Computed values

r2SCAN on r2SCAN+rVV10 geometries gives the 10-cation-layer rutile (P42/mnm) GeO2(001) slab in vacuum (2×2 lateral supercell (A = 78 Å²), top and bottom surfaces each carrying 4 H2O) (remark: not checked against measurements) an energy relative to the bulk rutile (P42/mnm) phase and free H2O at 0 K of 125.3 meV per cation.